DFT results

DFT-r2SCAN gives the 119Sn Mössbauer spectrum of Mg2In2Sn3 in Cmmm a mean isomer shift δ with respect to CaSnO3 or SnO2 of 2.76 mm/s.
DFT-r2SCAN predicts that the 119Sn Mössbauer spectrum of Sr2Ni3PdSn4 intermetallic in P-4m2 has a mean isomer shift δ with respect to CaSnO3 or SnO2 of 1.81 mm/s.